DFT results

When CrMnFeAl (R3m) is calculated with DFT-r2SCAN, the mean ε2 over 800–2500 nm (interband only, no Drude term) is 42.
When VCrCo₂ (P4/mmm) is calculated with DFT-r2SCAN, the mean ε2 over 800–2500 nm (interband only, no Drude term) is 30.
When MgHf₃In₄ (Pmna) is calculated with DFT-r2SCAN, the mean ε2 over 800–2500 nm (interband only, no Drude term) is 42.
We ran DFT-r2SCAN on Nb₆NiAs₂ (P6̄2m) and found that its mean ε2 over 800–2500 nm (interband only, no Drude term) is 52.
When NdZnSn (P63/mmc) is calculated with DFT-r2SCAN, the mean ε2 over 800–2500 nm (interband only, no Drude term) is 21.
When Hf₃CoIn (P2₁/m) is calculated with DFT-r2SCAN, the mean ε2 over 800–2500 nm (interband only, no Drude term) is 38.
When La₅Rh₂Ge₅ (C2/m) is calculated with DFT-r2SCAN, the mean ε2 over 800–2500 nm (interband only, no Drude term) is 35.
We ran DFT-r2SCAN on SrZn₄Ga₂ (Cmmm) and found that its mean ε2 over 800–2500 nm (interband only, no Drude term) is 30.